DFT results

Sn3Si [I-42d]
functional: rev-vdW-DF2
remark: doubtful: it includes the strain energy of another functional's geometry
formation energy per atom: 0.14 eV atom⁻¹

Ge4SSe2Te [Pm], iodine at the selenium position (site 1 of 2), site fraction 1/8
functional: r2SCAN+rVV10
remark: doubtful: it includes the strain energy of another functional's geometry
substitution energy E_sub: 0.95 eV

ZrHf3Se8 [P-3m1]
functional: PBE+D3(BJ)
c44: 14.56 GPa
mixing energy relative to HfSe2 and ZrSe2 in the P-3m1 structure: 0.602 meV per atom
VRH Poisson's ratio: 0.205

monoclinic Ga2S3 [Cc], (010)-oriented surface, t_film = 6.4 Å
functional: HSE06@PBE
E_vac − E_VBM: 6.76 eV